When subsurface interstitial P under the Al-terminated Al3Ta(110) surface (1.4 P atoms/nm², most stable site 2.15 to 5 Å deep) is calculated with r²SCAN+rVV10 on rescaled rev-vdW-DF2 geometries (remark: the same calculation in rev-vdW-DF2 missed its lab check on pure metals; metastable, as a structure with a displaced host atom lies over 1 eV lower), the P absorption energy E_abs referenced to gas-phase PH₃ − 3/2 H₂ (negative values are exothermic) is 4.01 eV and the energy relative to adsorbed P is 4.76 eV.

When In on Si's site next to a vacancy of Si in diamond cubic Si (Fd-3m) (charge 0, spin 1/2, about C2h symmetry, nucleus: Si with 3 Si at 2.34 to 2.39 Å and 1 In at 2.86 Å, 3.81 Å from the atom with the most spin, mean of 4 alike) is calculated with hybrid DFT (HSE06) (remark: sensitive to the k-mesh; rough, as it's sensitive to the k-mesh; the isotropic part lacks core polarization), the ²⁹Si principal hyperfine coupling constant (smallest in magnitude) is -37.6 MHz, the middle principal silicon-29 HFC value by magnitude is -38.3 MHz and the ²⁹Si principal hyperfine coupling constant of largest magnitude is -57.2 MHz.

We ran r²SCAN+rVV10 on cerium-doped Hf₀.₅Zr₀.₅O₂, monoclinic P21/c polymorph, 12.5% cation-site doping (clamped to the polar phase's (111) plane at +2% biaxial strain, in its own lowest orientation, one quasi-random Hf14Zr14Ce4O64 cell) and found that its cell volume per cation is 34.56 Å^3 and its in-plane film stress, averaged over the two in-plane directions (tensile > 0) is -1.4 GPa.

When the dissociation step *SiH₃SiHSiH₃ → *SiH₃SiH + *SiH₃ on the (111) facet of NiSi terminated by both Ni and Si is calculated with rev-vdW-DF2 (remark: this method missed its lab check; an earlier saddle may be higher), the intrinsic activation energy of the surface step, from the adsorbed reactant is 0.48 eV.

When tricarbonyl(trimethylenemethane)ruthenium adsorbed on a full inhibitor layer of 3-hexyne (bound by hexyne + H* → C6H11*; 2.5 per nm²) on amorphous HfO2 with 6.7 OH per nm² (1.19 nm² cell) is calculated with rev-vdW-DF2//r²SCAN+rVV10 (remark: not checked against measurements; one patch of a glass that a learned potential made), the molecular E_ads, negative for exothermic adsorption is -0.56 eV.

When the reaction cyclo[C(CH2CH3)(O)CHCHCHCHCH]* → PhEt* + O* on Mo(321) (PhEt: ethylbenzene) is calculated with rev-vdW-DF2 (remark: this method missed its lab check), the intrinsic activation energy of the surface step, from the adsorbed reactant is 0.25 eV.

When acetone adsorbed on bare W(110) (coverage 0.88 per nm², intact) is calculated with r²SCAN+rVV10, the Q_Bader(adsorbate), net is -0.99 e and the work function change upon adsorption is -0.65 eV.

We ran r²SCAN ΔSCF on r²SCAN+rVV10 geometries on an F atom (bonded to 3 Ru of the surface) of reacted SF4 (split into F3S (on Ru) and F (on Ru)) on 0.25 ML O(hcp)/Ru(0001)-(2×2) (coverage 0.99 per nm²) (remark: its lab check passed, but had no case like this; other products may be lower) and found that its Fermi-referenced F 1s XPS binding energy calibrated to a single measured peak is 683.02 eV.

When the reaction Ni(cyclo[C(CHCH3)CHCHCHCH])(EtCp)* → Ni(EtCp)* + cyclo[C(CHCH3)CHCHCHCH]* on Al/Ni-terminated NiAl(110) is calculated with r²SCAN+rVV10//rev-vdW-DF2 (remark: this method puts whole depositions too far uphill), the ΔE_rxn (species adsorbed separately) is -1.12 eV.

We ran transition-state theory on rev-vdW-DF2//r²SCAN+rVV10 on the reaction Ru(C5H5)* + H2 → RuH(C5H5)* + H* (with that H on an atom that held the fragment) on TiN(111), with a full layer of O in the places of the next N, and H on one O in three, carrying the product of O-H* + RuCp2 → O-Ru(C5H5)* + CpH (0.93 nm² cell, gas at 10 Pa) (remark: not checked against measurements) and found that its Arrhenius Ea of the reaction from the adsorbed state at 250 °C is 0.75 eV, its lg(k/s⁻¹) for the reaction starting from the adsorbed state, 250 °C is 4.5, its log kb (base 10, backward reaction, s⁻¹) at 250 °C is 12.8 and its base-10 logarithm of the per-site forward rate in s⁻¹ at 250 °C, assuming no reverse reaction is -3.3.

When a Ga atom (bonded to 5 O; 3.42 Å from the defect) at interstitial H (charge -1; as H on metal; nearest metals Ga at 1.5 Å, In at 2.3 Å, In at 2.5 Å, In at 3.3 Å and Ga at 3.4 Å) in amorphous In-Ga oxide (In:Ga = 3:1) is calculated with DFT (r2SCAN) (remark: not checked against measurements; a learned potential made the glass; usually not the lowest form at this charge; includes a lasting rearrangement of the glass; without the cell's charged background, about 0.2 eV higher per unit of positive charge; with the core hole its sign may differ), the ΔEB(Ga 1s, initial state) with respect to the pristine-film Ga average is 0.00 eV and the change in the atom's initial-state Ga 1s binding energy on introducing the defect is 0.02 eV.

When a Si vacancy with added 2 H near the interface of SiO2 on Si(001) (model 3) (3.4 Å into the Si from interface 1) is calculated with TASK (remark: one site in one model; the same calculation in HSE06 missed its lab check), the thermodynamic transition level ε(0/-1) relative to the Si valence band maximum is 0.89 eV.